## InGaZnO4 (P2/m), vacancy of In, with its cations ordered, in its lowest form at each charge
DD-r2SCAN results
remark: a doubtful state; not checked against measurements
trap level E$_{t}$ − E$_{v}$ (0/2-): 1.73 eV
pressure dependence of the (0/-2) level above E$_{V}$, d(E$_{T}$ − E$_{V}$)/dP: -14 meV/GPa
linear pressure coefficient of E$_{CBM}$ − ε(0/-2): 37 meV/GPa

## a-SiO$_{2}$ with a surface OH coverage of 4.1 per nm², reaction [C2H3O2]* + Ru(cymene)(chd) → [C2H3O2]Ru(cymene)* + chd (Ru(cymene)(chd) = (1,3-cyclohexadiene)(p-cymene)ruthenium) at a full inhibitor layer of acetic acid (bound by AcOH + OH* → C2H3O2* + H2O; 3.4 per nm²), less one molecule per cell,, A = 1.45 nm² per cell
HSE06-D3(BJ)//r2SCAN+rVV10 results
remark: not checked against measurements; from a constrained structure, not a true saddle; one patch of a glass that a learned potential made; the slab has a lower form; the true top may be higher
apparent barrier (transition state vs. separated reactants): 2.40 eV
barrier height measured from the adsorbed state: 3.39 eV